DFT results

At the rSCAN level, cubic PdPt3 [Pm-3m] (remark: doubtful: it includes the strain energy of another functional's geometry) shows a ΔE_mix vs. Fm-3m Pt and Fm-3m Pd of -24.28 meV/atom.